At the r²SCAN, of the electrons alone, at long wavelengths level, K5BiMoO4 (P21) shows a refractive index of 2.204 and a birefringence of 0.206.